- amorphous Ga-Zn oxide (Ga:Zn = 1:5), Zn atom (with a share of the trapped electrons; neighbours O at 1.91, 1.97 and 2.25 Å; nearest metal Zn at 2.49 Å; 4.9 Å from the defect) at interstitial H (charge -1; as a hydroxyl; nearest metals Zn at 2.5 Å, Zn at 2.5 Å, Zn at 2.8 Å, Zn at 2.9 Å and Ga at 3.0 Å): r2SCAN meta-GGA (remark: such values missed their lab check; a learned potential made the glass; metals trap two of the electrons, and in HSE06 such forms are almost never as stable as charge +1; includes a lasting rearrangement of the glass) ⁶⁷Zn C_Q 31.8 MHz, asymmetry ηQ of the quadrupole coupling tensor 0.25